Calculated properties

Q: What does r2SCAN + SOC give for MoMnPt6 in P4/mmm?
A: The orbital contribution to the Mo magnetic moment with spins oriented along the c axis is 0.066 μ_B, the orbital contribution to the Mn magnetic moment with spins oriented along the c axis is 0.029 μ_B, the Mo orbital moment for magnetization along the a axis is 0.054 μ_B and the Mn orbital moment for magnetization along the a axis is 0.029 μ_B.